Simulation summary

compound, space group, system, theory, remark, result, measured
Bi4Mg5Sr, P-3m1, -, B3PW91, -, calculated band gap 1.0 eV, -
ordered Mg0.5Cd0.5S, R-3m, -, GW (G0W0 from r2SCAN), -, calculated smallest direct gap 3.160 eV, -
Br4Rb2Se, I4/mmm, +2% biaxial strain in the (110) plane, SG4, -, lowest optical phonon at the zone centre (negative if imaginary) 27.64 cm⁻¹; mean electronic relative permittivity 3.184; long-wavelength refractive index (mean over directions) 1.784, -
ordered Mg3Ta0.5Nb0.5N3, Amm2, -, PET-OMat-S (machine-learned potential), -, volume 13 Å³/atom, -
HfSe3, P21/m, +2.25% shear strain between [100] and [010], rVV10, doubtful: the smearing may have much effect on the result; without LO-TO splitting, highest zone-center phonon 258 cm-1, "unstrained HfSe3 (P21/m): highest zone-centre phonon 296 cm⁻¹ (298 K, Ag mode, Raman)"
Au2FeRh, I-4m2, at 4 GPa, r2SCAN+rVV10, -, density of states within about 0.2 eV of the Fermi level 0.435 states/eV per atom; mean Fermi velocity 5.549 10⁵ m/s; spin polarisation near the Fermi level -37.72 %; largest spin moment on one atom 3.429 μB, -
Mg2Y, I4/mmm, -, optB88-vdW, -, density of states within about 0.2 eV of the Fermi level 0.913 states/eV per atom; mean Fermi velocity 4.241 10⁵ m/s; shear modulus (Hill average) 22.93 GPa; Young's modulus (Hill average) 56.88 GPa; elastic constant C11 61.39 GPa; elastic constant C12 19.90 GPa, -
ordered InP0.5As0.25Sb0.25, P-42m, -, GGA-PBEsol, -, volume 28 Å³/atom, -
Pd2Tl3, P-3m1, -1.6% biaxial strain in the (10-10) plane, HSE, -, volume 22 Å³/atom, -
ordered In0.75Al0.25Sb0.5As0.5, R3m, -2.4% biaxial strain in the (0001) plane, BEEF-vdW, -, calculated band gap 0.0 eV, -
MoNb2Zr, P4/mmm, -, GGA-PBEsol, -, resistivity at 300 K 22 μΩ cm, -
Cs2RbRhF6, R-3, +1.5% shear strain between [11-20] and [0001], GGA-PBEsol, without LO-TO splitting, highest zone-center phonon 534 cm-1, -
In2Ga3P5, I-4m2, -, r²SCAN, without LO-TO splitting, highest zone-center phonon 371 cm-1, -
CoInSc2, P4/mmm, -0.5% biaxial strain in the (100) plane, HSE, -, lowest optical phonon at the zone centre (negative if imaginary) 123.3 cm⁻¹, -
H6Na2Pd, Fm-3m, -, PET-OMAD-S (machine-learned potential), -, volume 11 Å³/atom, -
Au3CuSb4Sn4, P-43m, -, AM05, -, volume 25 Å³/atom, -